HSE06 hybrid DFT gives HfZrAsP [P63mc, No. 186] (remark: doubtful: it includes the strain energy of another functional's geometry) an energy of formation of -1.4 eV per atom.

HSE06+BSE gives SnGeS4 [I-4] (+4.5% biaxial strain in the (100) plane) a binding energy of the lowest direct exciton of 0.466 eV, an energy of the lowest bright exciton of 2.843 eV and a refractive index at 589 nm with excitons of 2.577.